Computed values

| formula | space group | system | functional | result |
|---|---|---|---|---|
| orthorhombic strontium pyroniobate | Ima2 | - | r²SCAN | dh 8.2 pC/N; minimum principal strain per unit electric field along the polar axis -13.6 pC/N; largest shear piezoelectric strain constant 55.0 pC/N; highest piezoelectric coupling k² for thickness-shear vibration 22.0 % |
| orthorhombic LiNdTe5Se | Pmmn | - | r²SCAN | degree of current spin polarization (negative when minority-spin dominated) 0.00 %; minimum plasma frequency over all directions 0.18 eV; maximum directional plasma frequency ωp,max 9.04 eV; bulk resistivity times mean free path, ρ0λ 14.2 10⁻¹⁶ Ω m²; resistivity–mean free path product along the most favorable axis 9.3 10⁻¹⁶ Ω m²; rms Fermi velocity 14.39 10⁵ m/s |
| Ag2ZnSnTe4 | I-4 | (101) surface | r²SCAN | E_surf 0.3 J/m2 |
| Tl2GaGe2Si2BO12 | I41 | - | r²SCAN | K0 57 GPa |